{"compound": "Cu2O(100) with a bridging OH density of 5.6 nm⁻², as a model of the native oxide on Cu", "system": "reaction Mo(CO)6 → Mo(CO)5* + CO, lateral cell area: 1.43 nm²", "method": "r2SCAN+rVV10", "final-state (FS) bond length of the new Mo–O bond [Å]": 2.31}
{"compound": "hydroxylated α-cristobalite SiO2(101) with 4.9 single silanols per nm²", "system": "reaction O-Mo(NtBu)2(NMe2)* + H2O + H2O → O-Mo(NtBu)2(OH)* + HNMe2 + H2O (co-reactant's ligand exchange; following O-H* + Mo(NtBu)2(NMe2)2 → O-Mo(NtBu)2(NMe2)* + HNMe2; the grafted Mo is bonded to one O of the surface), 1.63 nm² slab cell", "method": "r2SCAN+rVV10", "formed Mo-O bond length in the final state (FS) [Å]": 1.91}